compound & theory & remark & result \\
\hline
hexagonal GaN(10-10)/Cu2HgSiSe4(110) junction & r²SCAN+rVV10 & - & work of separation W_sep 0.67 J/m^2; shortest film–substrate distance 1.97 Å; interface dipole Δ 0.17 eV \\
HfTe2(0001)/NaH(100) junction & r²SCAN+rVV10 & this method failed a lab check: work of separation & work of separation W_sep 0.24 J/m^2 \\
Pm-3m FeCo(110) on P4/mmm TiAl(110) & r²SCAN+rVV10 & - & work of separation W_sep 3.99 J/m^2; shortest film–substrate distance 2.39 Å; Φ(FeCo) − Φ(TiAl) 0.94 eV \\
ZrRu(110)/RuSi(110) junction & r²SCAN+rVV10 & this method failed a lab check: work of separation & work of separation W_sep 4.51 J/m^2 \\
TaN(10-10) (P-62m)/BaZnO2(0001) junction & r²SCAN+rVV10 & this method failed a lab check: work of separation & work of separation W_sep 3.43 J/m^2 \\
bilayer GeAs & r²SCAN+rVV10 & - & ideal work of separation 0.296 J/m^2; tangential stiffness 30.0 GPa/nm; interlayer gap measured between outermost atom centers 1.873 Å \\
XeF2(110)/Ba3As2O8(01-15) junction & r²SCAN+rVV10 & - & work of separation W_sep 0.35 J/m^2; shortest film–substrate distance 2.75 Å; interface dipole Δ -0.51 eV \\
FeNi3(111)/Ag(111) junction & r²SCAN+rVV10 & - & work of separation W_sep 2.80 J/m^2; shortest film–substrate distance 2.50 Å; Φ(FeNi3) − Φ(Ag) 0.60 eV \\
Ag(111)/paratellurite-type TeO2(100) interface & r²SCAN+rVV10 & this method failed a lab check: a work of adhesion's change between two substrates & work of separation W_sep 0.37 J/m^2; interfacial work of adhesion (bounded above by 2γ of the metal) 0.37 J/m^2; contact angle 134 degrees \\
P42/mnm RuO2(100) on Ia-3 Dy2O3(110) & r²SCAN+rVV10 & this method failed a lab check: work of separation & work of separation W_sep 1.36 J/m^2 \\
ScNiSb(110)/ZnTe(110) junction & r²SCAN+rVV10 & - & work of separation W_sep 1.71 J/m^2; shortest film–substrate distance 2.60 Å; interface dipole Δ 0.00 eV \\
Imm2 Cu2GeTe3(121) on P42/mnm MoO2(101) & r²SCAN+rVV10 & - & work of separation W_sep 1.04 J/m^2; shortest film–substrate distance 2.64 Å \\